Calculated properties

compound; space group; system; method; result; experiment
rhombohedral magnesium aluminium oxide; R3m; -; r²SCAN; calculated Eg (direct) 4.78 eV; -
triclinic TlCd₃O(OH)₄F₃; P1; -; HSE06; "calculated Eg (direct) 2.70 eV; calculated Eg (with SOC) 2.70 eV"; -
tetragonal FrMoO₃F; P4₁; -; HSE06; calculated Eg (direct) 4.65 eV; -
monoclinic Cs₃Ag₂AuBi₂; C2/m; -; HSE06; "calculated Eg (direct) 1.81 eV; calculated Eg (with SOC) 1.37 eV"; -
monoclinic CuNiCoSnS₄; P2₁; -; r2SCAN+rVV10; calculated Eg (direct) 0.50 eV; -
cubic Zr₂TiN₄; Fd-3m; -; r²SCAN; calculated Eg (direct) 0.93 eV; -
triclinic CsAgCoF₆; P-1; -; r2SCAN+U; calculated Eg (direct) 1.04 eV; -
triclinic PtWCl₆; P-1; -; HSE06+D3; "calculated Eg (direct) 1.21 eV; ρ 5.50 g/cc"; -
triclinic PtTiF₇; P-1; -; r2SCAN+rVV10; calculated Eg (direct) 1.24 eV; -
orthorhombic Y₂MgTe₄; C222; non-spin-polarized; r2SCAN+rVV10; calculated Eg (direct) 0.84 eV; -
rhombohedral NaFe₃Pt₂O₉; R-3c; -; r2SCAN+U; calculated Eg (direct) 1.39 eV; -
NaCuNi3O8; R-3m; -; HSE06; "calculated Eg (direct) 2.77 eV; ρ 4.19 g/cc; decomposition energy (negative if stable) 166 meV/atom"; -
triclinic W₄Sb₂Se₁₁; P1; -; r2SCAN+rVV10; "calculated Eg (direct) 1.63 eV; calculated Eg (with SOC) 1.16 eV"; -
monoclinic Mn₂CrS₃; C2/c; -; HSE06; calculated Eg (direct) 1.94 eV; -
forsterite (dimagnesium silicate); -; -; HSE06; calculated Eg (direct) 6.70 eV; band gap = 8.8 eV (forsterite)
BaIn2Te4; Cccm; -; r2SCANh; "calculated Eg (direct) 1.97 eV; calculated Eg (with SOC) 1.62 eV; ρ 5.36 g/cc; decomposition energy (negative if stable) -58 meV/atom"; -